DFT results

O₄VW in I-4m2 was studied in MS2, where its energy of formation equals -2.16 eV/atom. Within MACE-MPA-0 (machine-learned potential), SnZrGe2 in P-4m2 (remark: without LO-TO splitting) is found to have a top optical phonon of 170 cm-1. Li₆MgZn in P4/mmm was studied in DFT (LDA) (remark: doubtful: it relaxed to a cell whose proportions differ from the given one's by over 8%), where its volume equals 16.5 Å³/atom. Within DFT-PBEsol, O₄TiW in Cmmm (+2% uniaxial strain parallel to [001]) is found to have a volume of 10.8 Å³/atom. α-Ti in P63/mmc was studied in DFT-r2SCAN, where its density of states within about 0.2 eV of the Fermi level equals 0.897 states/eV per atom and its mean Fermi velocity equals 3.173 10⁵ m/s. Sc2AlGaAs4 in P4/mmm was studied in DFT-PBE, where its density of states within about 0.2 eV of the Fermi level equals 0.346 states/eV per atom. An isolated sheet of GeSe was studied in DFT-PBEsol, where its lattice constant a equals 3.939 Å, its lattice constant b equals 4.057 Å, its mean distance to the nearest neighbour equals 2.508 Å, its height between the outermost atoms equals 2.650 Å, its shortest distance from Ge to its first shell of neighbours equals 2.508 Å and its longest distance from Ge to its first shell of neighbours equals 3.006 Å. MgO₄Zn₃ in Pmm2 (-0.8% uniaxial strain parallel to [100]) was studied in DFT-r2SCAN (remark: doubtful), where its hole mass (harmonic mean over directions) equals 0.728 m_e.